{"formula": "MnP-type palladium monosilicide", "xc": "DFT (LDA)", "density of states within about 0.2 eV of the Fermi energy [states/eV per atom]": 0.269}